DFT results

reaction CH3CH(CH3)NC(CH3)(O)NCH(CH3)CH3* → iPr-amd* + O* on Cu(111), iPr-amd: N,N'-diisopropylacetamidinate by RPBE//rev-vdW-DF2 (remark: not checked against measurements) -> ΔE of reaction with adsorbates at infinite separation -1.63 eV
free pair of neutral rubidium and mercury atoms, head-on impact, CM-frame energies, lowest electronic state obtained by scalar-relativistic MP2 (remark: not checked against measurements) -> distance of closest approach at 1000 eV 0.719 Å, distance of closest approach at 3000 eV 0.523 Å
β-Si3N4 [P63/m], Ge on N's site, on the N site with 3 Si neighbours at a mean 1.74 Å, net spin 0 μB at charge +3 and 1 μB at charge +2, in a metastable form at charge +2 by HISS (remark: it has rearranged away from the named sites; one charge is never the lowest (negative U); such values missed their lab check) -> 0 K emission peak width (FWHM) for capture of a CBM electron by the +3 charge state 0.52 eV
thermal ALD of Ir on Ir(111) from IrCl(CO)3, then O2, then H2, doses: 10 Pa for 2 s then 100 Pa for 10 s then 100 Pa for 10 s, with 5 s purges by a mean-field microkinetic model on RPBE//rev-vdW-DF2 (worse than guessing on published processes) (remark: this model missed its lab check; the model has no sink for the precursor's carbon, so any that stays limits growth; etching; that may be false, as this functional puts deposition too far uphill; etching may be this functional's error) -> net per-cycle Ir growth at 200 °C -30 atoms/nm², net per-cycle Ir growth at 300 °C -12000 atoms/nm², net per-cycle Ir growth at 400 °C -48000 atoms/nm²